DFT results

* Sc2Nb2C3 (C2/m, #12): r2SCAN energy of formation -0.7 eV per atom